Computed values

r2SCAN+rVV10 with HSE06 band edges run on Li2Se(110) (Fm-3m)/Ca2SnO4(010) (Pbam) heterojunction finished: valence band offset (Li2Se relative to Ca2SnO4) = 2.12 eV, conduction band offset (Li2Se relative to Ca2SnO4) = 1.33 eV
HSE06 run on AlInAs2(100) (P-4m2) [zincblende (110)]/ZnSnAs2(110) (I-42d) heterojunction (remark: not checked against measurements) finished: valence band offset (AlInAs2 relative to ZnSnAs2) = -0.28 eV, conduction band offset (AlInAs2 relative to ZnSnAs2) = 0.47 eV
r2SCAN+rVV10 with HSE06 band edges run on AlF3(10-14) (R-3c)/BaTiO3(010) (Amm2) heterojunction finished: valence band offset (AlF3 relative to BaTiO3) = -4.07 eV, conduction band offset (AlF3 relative to BaTiO3) = 3.16 eV
r2SCAN+rVV10 run on CuAlSe2(110) (I-42d)/MgGeP2(110) (I-42d) heterojunction (remark: not checked against measurements) finished: valence band offset (CuAlSe2 relative to MgGeP2) = 0.45 eV, conduction band offset (CuAlSe2 relative to MgGeP2) = 0.29 eV
r2SCAN+rVV10 with HSE06 band edges run on Dy2O3(110) (Ia-3)/GeAsSe(001) (Pnna) heterojunction (remark: 4f levels left out) finished: valence band offset (Dy2O3 relative to GeAsSe) = -0.21 eV, conduction band offset (Dy2O3 relative to GeAsSe) = 3.00 eV
r2SCAN+rVV10 with HSE06 band edges run on P63/mmc BN(0001) on F-43m ThNiSn(110) finished: valence band offset (BN relative to ThNiSn) = -3.78 eV, conduction band offset (BN relative to ThNiSn) = 1.50 eV
r2SCAN+rVV10 with HSE06 band edges run on BiOF(001) (P4/nmm)/Ba2ZrO4(001) (I4/mmm) heterojunction finished: valence band offset (BiOF relative to Ba2ZrO4) = -0.89 eV
r2SCAN+rVV10 with HSE06 band edges run on BaTiO3(11-20) (R3m)/RbF(100) (Fm-3m) heterojunction finished: valence band offset (BaTiO3 relative to RbF) = 3.21 eV, conduction band offset (BaTiO3 relative to RbF) = -0.87 eV
r2SCAN+rVV10 run on BeTe(110) (F-43m)/AlInP2(100) (P-4m2) [zincblende (110)] heterojunction, fit 3 (remark: this method missed its lab check) finished: valence band offset (BeTe relative to AlInP2) = 0.27 eV, conduction band offset (BeTe relative to AlInP2) = 0.49 eV
r2SCAN+rVV10 with HSE06 band edges run on Cs2S(001) (Pnma)/BiInO3(100) (Pna21) heterojunction finished: valence band offset (Cs2S relative to BiInO3) = 0.93 eV
r2SCAN+rVV10 with HSE06 band edges run on Cu2WS4(001) (I-42m)/NiSi3P4(100) (I-42m) heterojunction finished: valence band offset (Cu2WS4 relative to NiSi3P4) = -0.82 eV, conduction band offset (Cu2WS4 relative to NiSi3P4) = 0.57 eV
r2SCAN+rVV10 with HSE06 band edges run on GaP(110) (F-43m)/Ge(110) (Fd-3m) heterojunction finished: valence band offset (GaP relative to Ge) = -1.11 eV, conduction band offset (GaP relative to Ge) = 0.43 eV [experimental value: the interface of Ge with GaP: valence band offset 0.8 eV (Ge's edge is the higher, (110) face, amorphous Ge on GaP(110), photoemission), conduction band offset 0.77 eV (in size, (110) face, amorphous Ge on GaP(110), photoemission)]
r2SCAN+rVV10 with HSE06 band edges run on GeO2(10-10) (P3121)/ZnF2(101) (P42/mnm) heterojunction finished: valence band offset (GeO2 relative to ZnF2) = 0.04 eV, conduction band offset (GeO2 relative to ZnF2) = -0.68 eV
r2SCAN+rVV10 run on AlInP2(112) (P-4m2) [zincblende (110)]/Si3Ge(112) (P-4m2) [diamond structure (110)] heterojunction (remark: not checked against measurements) finished: valence band offset (AlInP2 relative to Si3Ge) = -0.71 eV, conduction band offset (AlInP2 relative to Si3Ge) = 0.64 eV
r2SCAN+rVV10 run on GaSb(110) (F-43m)/ZnSnSb2(110) (I-42d) heterojunction (remark: not checked against measurements) finished: valence band offset (GaSb relative to ZnSnSb2) = -0.06 eV, conduction band offset (GaSb relative to ZnSnSb2) = 0.18 eV
r2SCAN+rVV10 with HSE06 band edges run on Sc2Te3(001) (Fddd)/InP(110) (F-43m) heterojunction finished: valence band offset (Sc2Te3 relative to InP) = 0.84 eV, conduction band offset (Sc2Te3 relative to InP) = -0.21 eV
r2SCAN+rVV10 with HSE06 band edges run on RbGeI3(100) (Pm-3m)/PbTiO3(100) (Pm-3m) heterojunction finished: valence band offset (RbGeI3 relative to PbTiO3) = 3.40 eV, conduction band offset (RbGeI3 relative to PbTiO3) = 1.06 eV
r2SCAN+rVV10 with HSE06 band edges run on AlInN2(010) (Pmc21) [wurtzite (10-10)]/Sr2Ge(100) (Pnma) heterojunction finished: valence band offset (AlInN2 relative to Sr2Ge) = -1.40 eV, conduction band offset (AlInN2 relative to Sr2Ge) = 0.34 eV
r2SCAN+rVV10 with HSE06 band edges run on CsAu(100) (Pm-3m)/Sr3Ti2O7(001) (I4/mmm) heterojunction finished: valence band offset (CsAu relative to Sr3Ti2O7) = 0.77 eV, conduction band offset (CsAu relative to Sr3Ti2O7) = -1.61 eV
r2SCAN+rVV10 with HSE06 band edges run on P4/nmm WO3(001) on Pm-3m LaAlO3(100) finished: valence band offset (WO3 relative to LaAlO3) = -0.60 eV, conduction band offset (WO3 relative to LaAlO3) = -3.80 eV
r2SCAN+rVV10 with dielectric-dependent hybrid r2SCAN band edges run on P-4m2 AlInAs2(112) [zincblende (110)] on P-4m2 InGaP2(112) [zincblende (110)], fit 2 (remark: not checked against measurements) finished: valence band offset (AlInAs2 relative to InGaP2) = 0.23 eV, conduction band offset (AlInAs2 relative to InGaP2) = -0.08 eV
r2SCAN+rVV10 with HSE06 band edges run on CdS(11-20) (P63mc)/Ag2SiO3(001) (P212121) heterojunction finished: valence band offset (CdS relative to Ag2SiO3) = 0.13 eV, conduction band offset (CdS relative to Ag2SiO3) = 0.30 eV
r2SCAN+rVV10 with HSE06 band edges run on P4/nmm BiOBr(001) on C2/c Y2MoO6(100) finished: valence band offset (BiOBr relative to Y2MoO6) = -1.19 eV
r2SCAN+rVV10 with HSE06 band edges run on TbVO4(110) (I41/amd)/Cu2O(111) (Pn-3m) heterojunction (remark: 4f levels left out) finished: valence band offset (TbVO4 relative to Cu2O) = -3.11 eV, conduction band offset (TbVO4 relative to Cu2O) = -0.60 eV
r2SCAN+rVV10 run on MgSiAs2(101) (I-42d)/CdSiAs2(101) (I-42d) heterojunction, fit 3 (remark: not checked against measurements) finished: valence band offset (MgSiAs2 relative to CdSiAs2) = -0.36 eV, conduction band offset (MgSiAs2 relative to CdSiAs2) = -0.03 eV
HSE06 run on F-43m CuBr(100) on F-43m AlAs(100), fit 2 (remark: not checked against measurements) finished: valence band offset (CuBr relative to AlAs) = 0.45 eV, conduction band offset (CuBr relative to AlAs) = 0.66 eV
r2SCAN+rVV10 with HSE06 band edges run on I4/mcm BaTe2(112) on Fm-3m SrTe(100) finished: valence band offset (BaTe2 relative to SrTe) = 0.92 eV, conduction band offset (BaTe2 relative to SrTe) = -0.19 eV
r2SCAN+rVV10 with HSE06 band edges run on Sb2Se3(101) (Pnma)/MgO(100) (Fm-3m) heterojunction finished: valence band offset (Sb2Se3 relative to MgO) = 0.41 eV, conduction band offset (Sb2Se3 relative to MgO) = -4.95 eV
HSE06 run on CdS(110) (F-43m)/CuGaTe2(110) (I-42d) heterojunction finished: valence band offset (CdS relative to CuGaTe2) = -1.71 eV
r2SCAN+rVV10 with HSE06 band edges run on F-43m AlSb(110) on P63/mmc SrCuAs(10-10) finished: valence band offset (AlSb relative to SrCuAs) = -1.07 eV, conduction band offset (AlSb relative to SrCuAs) = -0.04 eV
HSE06 run on CuInSe2(110) (I-42d)/CuAlTe2(110) (I-42d) heterojunction, fit 3 (remark: this method missed its lab check) finished: valence band offset (CuInSe2 relative to CuAlTe2) = -0.16 eV, conduction band offset (CuInSe2 relative to CuAlTe2) = -1.53 eV
r2SCAN+rVV10 with HSE06 band edges run on Nb2O5(100) (C2/c)/BeSiN2(100) (Pna21) heterojunction finished: valence band offset (Nb2O5 relative to BeSiN2) = -0.99 eV, conduction band offset (Nb2O5 relative to BeSiN2) = -3.39 eV